Computed values

Within PBEsol, the (10-11) surface plane of Nb6Mn7 (R-3m, no. 166) (12.4 Å slab) is found to have a DOS near E_F (about ±0.2 eV) of 1.363 states/eV per atom, a spin polarisation of the electronic states near the Fermi level of 3.54 % and a maximum site-projected spin moment of 3.188 μ_B.

The (0 1 0) surface plane of Ti3AuAl2 (Cmmm, no. 65) (5.9 Å slab) was studied in HSE06, where its DOS near E_F (about ±0.2 eV) equals 0.700 states/eV per atom.

Within PBEsol, the (11-20) surface of HfNbInC (P-3m1) (6.4 Å film) is found to have a DOS near E_F (about ±0.2 eV) of 0.670 states/eV per atom.

A (001) slab of Pb8Te (ca. 10 Å thick, outermost lead exchanged for strontium) was studied in PBEsol (remark: doubtful), where its DOS near E_F (about ±0.2 eV) equals 0.744 states/eV per atom.

The (1 1 0) surface plane of Ta2MoPd (P4/mmm, no. 123) (11.4 Å slab) was studied in HSEsol (remark: doubtful), where its DOS near E_F (about ±0.2 eV) equals 0.546 states/eV per atom.

A (100) slab of PdAg3 (t_film ≈ 12 Å, surface ∥ parent {0001}_hex, Li replacing the outermost Ag) was studied in r2SCAN, where its DOS near E_F (about ±0.2 eV) equals 0.239 states/eV per atom.

The (11-20) surface plane of NiAg2Cu4 (R3m, no. 160) (6.6 Å slab) was studied in r2SCAN, where its DOS near E_F (about ±0.2 eV) equals 0.391 states/eV per atom, its spin polarisation of the electronic states near the Fermi level equals -20.42 % and its maximum site-projected spin moment equals 0.881 μ_B.

The (1 0 1) surface plane of Mg4ScZn5 (P4/mmm, no. 123) (12.8 Å slab) was studied in r2SCAN (remark: doubtful), where its DOS near E_F (about ±0.2 eV) equals 0.455 states/eV per atom.

Within LDA, the (10-10) surface plane of YAgAl4Ge2 (R-3m, no. 166) (6.1 Å slab) is found to have a DOS near E_F (about ±0.2 eV) of 0.447 states/eV per atom.

Within HSE12s, Y3Sb2S (P-3m1, no. 164) is found to have a DOS near E_F (about ±0.2 eV) of 0.255 states/eV per atom.

Within r2SCAN, the (10-10) surface plane of Zr3Ti3SiAs2 (P-62m, no. 189) (6.0 Å slab) is found to have a DOS near E_F (about ±0.2 eV) of 1.126 states/eV per atom.

TiNb3CN3 (R3m, no. 160) was studied in r2SCAN, where its DOS near E_F (about ±0.2 eV) equals 0.334 states/eV per atom.

A (110) slab of VIr8 (film thickness ~11 Å, {100}-oriented with respect to the parent cubic axes, Cu in place of the outermost Ir) was studied in HSE06 (remark: doubtful), where its DOS near E_F (about ±0.2 eV) equals 0.547 states/eV per atom.

The (1 1 0) surface plane of Cr4Fe5 (I4/mmm, no. 139) (11.8 Å slab) was studied in r2SCAN, where its DOS near E_F (about ±0.2 eV) equals 0.665 states/eV per atom, its spin polarisation of the electronic states near the Fermi level equals -1.50 % and its maximum site-projected spin moment equals 3.072 μ_B.

NaAlSi (P4/nmm, no. 129) was studied in WC, where its DOS near E_F (about ±0.2 eV) equals 0.141 states/eV per atom.

The (1 0 0) surface plane of BaNd2CoO5 (Immm, no. 71) (3.7 Å slab) was studied in PBEsol+SOC, where its DOS near E_F (about ±0.2 eV) equals 1.143 states/eV per atom, its maximum site-projected spin moment equals 2.733 μ_B and its largest single-atom μ_orb (magnitude) equals 1.887 μ_B.